Simulation summary

Task: estimate the DFT-PBEsol result for Ni2In in Fd-3m.
Answer: density of states within about 0.2 eV of the Fermi energy 1.296 states/eV per atom, Hill shear modulus 37.00 GPa, Young's modulus (Voigt–Reuss–Hill average) 103.0 GPa, elastic constant C11 201.9 GPa, elastic constant C12 137.2 GPa and elastic constant C44 40.46 GPa

Task: estimate the DFT-HSE06 result for Ga3B4P7 in I-4m2 (biaxially strained by -1% in the (100) plane).
Answer: calculated minimum vertical band gap 0.924 eV, elastic strain energy 2.980 meV per atom and average in-plane stress (σxx + σyy)/2 (tensile > 0) -3.221 GPa

Task: estimate the DFT (LDA) result for Pb2Sn2MgTe5 in R3m.
Answer: calculated band gap Eg 0.33 eV

Q: What does optB86b-vdW give for SrHfO3 in Cmcm?
A: The calculated band gap Eg is 3.09 eV.
When SrHfO3 (cubic perovskite, Pm-3m) is measured, the band gap is 6.1 eV.

Task: estimate the SCAN+rVV10 result for Zr2PdNi3In2 in P-4m2 (remark: doubtful: it includes the strain energy of another functional's geometry).
Answer: ΔEf -0.54 eV atom⁻¹

Q: What does DFT-HSE06 give for CaPdAl6 in P4/mmm (biaxially strained by -0.8% in the (001) plane) (remark: without LO-TO splitting)?
A: The ω_max(Γ) is 411 1/cm.

Task: estimate the DFT-r2SCAN result for TaNi6Sn in P4/mmm (constrained to the TaPt6Sn lattice).
Answer: density of states within about 0.2 eV of the Fermi energy 0.708 states/eV per atom

Q: What does DFT-r2SCAN give for LaNi2Si in R-3m?
A: The Fermi velocity averaged over the Fermi surface is 4.590 10⁵ m/s, the Drude plasma energy ħω_p averaged over directions is 4.936 eV, the free-carrier plasma energy in the ab plane is 5.614 eV, the bare c-axis plasma frequency ωp,c is 3.172 eV, the directionally averaged resistivity–mean free path product is 11.94 10⁻¹⁶ Ω m² and the in-plane ρ0 × λ (⊥ c) is 9.364 10⁻¹⁶ Ω m².

Q: What does DFT-PBEsol give for KNaZn3O4 in Cm (remark: doubtful)?
A: The average ε∞ is 4.176 and the polarization-averaged long-wavelength refractive index is 2.044.

Q: What does DFT-HSE06 give for RbTaF6 in Fm-3m?
A: The calculated minimum vertical band gap is 8.720 eV.

Task: estimate the AM05 result for Co4GeSi in P4/mmm.
Answer: V/N 12.2 Å³ per atom

Task: estimate the DFT-r2SCAN result for In5N4As in I-4m2.
Answer: frequency of the lowest Γ-point optical mode (negative values denote imaginary frequencies) 45.98 1/cm

Task: estimate the HSE06+D3(BJ) result for Mo2S2SeTe in Cm (-1% biaxial strain in the (100) plane).
Answer: calculated minimum vertical band gap 1.716 eV, elastic strain energy 3.082 meV per atom and average in-plane stress (σxx + σyy)/2 (tensile > 0) -2.720 GPa

Q: What does DFT-r2SCAN give for LuAuSi in P63/mmc?
A: The Drude plasma energy ħω_p averaged over directions is 3.926 eV, the free-carrier plasma energy in the ab plane is 3.818 eV, the bare c-axis plasma frequency ωp,c is 4.133 eV, the directionally averaged resistivity–mean free path product is 19.64 10⁻¹⁶ Ω m², the in-plane ρ0 × λ (⊥ c) is 26.20 10⁻¹⁶ Ω m² and the ρλ along the c-axis is 13.08 10⁻¹⁶ Ω m².

Q: What does DFT-HSE06 give for Ca4BiSe2I in I4/mmm (remark: doubtful)?
A: The hole effective mass (harmonic mean over directions) is 0.445 m_0.

Q: What does DFT-PBEsol give for PtCd2 in Fm-3m?
A: The frequency of the lowest Γ-point optical mode (negative values denote imaginary frequencies) is 126.0 1/cm.